Simulation summary

## orthorhombic AgCl2 [Pnnm]
r2SCAN results
ρ: 3.87 g/cc
cohesive energy: 2.34 eV/atom

## orthorhombic TbSbS3 [Cmc21]
r2SCAN results
ρ: 5.31 g/cc

## rhombohedral Al8Sr14Ge3 [R-3]
r2SCAN results
heat of formation: -0.41 eV/atom

## rhombohedral InLu3O6 [R-3]
LDA results
magnetization M: 0.00 μB/atom

## HfTiSe4 [P2/m]
HSE06+D3 results
heat of formation: -1.38 eV/atom

## trigonal CuLi3B2 [P3m1]
r2SCAN results
magnetization M: 0.00 μB/atom

## tetragonal Cu2LuSi2 [I4/mmm]
r2SCAN results
heat of formation: -0.57 eV/atom

## KAgHgS2 [I-4m2]
HSE06 results
computed E_gap: 1.12 eV

## rhombohedral FeLi2O4 [R-3]
r²SCAN+U results
cell volume per atom: 12.3 Å³ per atom

## monoclinic ordered K0.5Na0.5BeF3 [C2/m]
r2SCAN results
heat of formation: -3.34 eV/atom

## cubic UGdBa2O6 [Fm-3m]
r2SCAN results
remark: the magnetic order is undecided
largest atomic magnetic moment: 6.82 μ_B
μ_0M_s: 0.55 T
E(lowest non-FM order) − E(FM): 0.0 meV per magnetic atom

## trigonal TiSrLi2O4 [P3121]
HSE06 results
computed direct gap E_g^dir: 6.15 eV
ρ: 3.60 g/cc
E_compound − E_competing phases: -15 meV atom⁻¹

## orthorhombic EuGe [Cmcm]
PBE results
ρ: 7.10 g/cc
cohesive energy: 3.57 eV/atom
N(E_F): 1.03 per eV per atom

## tetragonal Bi2LuO4Cl [P4/mmm]
PET-MAD, harmonic (on a structure that the potential relaxed and DFT didn't) results
frequency of the softest zone-centre optic mode with a machine-learning interatomic potential (negative when imaginary): 55 cm-1
maximum phonon frequency at Γ from a machine-learned interatomic potential (no NAC): 555 cm-1
lowest cell-doubling zone-boundary phonon frequency (MLIP, imaginary modes shown as negative): 20 cm-1
wavenumber of the largest imaginary mode from a machine-learned force field (written as negative, 0 if absent): 0 cm-1
highest phonon wavenumber calculated with a machine-learning force field: 586 cm-1
MLIP-predicted mean phonon wavenumber: 253 cm-1

## hexagonal ZnSmSi [P63/mmc]
r2SCAN results
heat of formation: -0.74 eV/atom

## trigonal LiGeI3 [P3m1]
r²SCAN+D4, harmonic results
softest optical mode frequency at the Γ point (r2SCAN, negative for an unstable mode): 19 cm-1
highest Γ-point phonon frequency without LO-TO splitting (r2SCAN): 347 cm-1
lowest phonon frequency at cell-doubling wave vectors from r2SCAN (negative values denote imaginary modes): -5 cm-1
upper limit of the r2SCAN phonon spectrum: 381 cm-1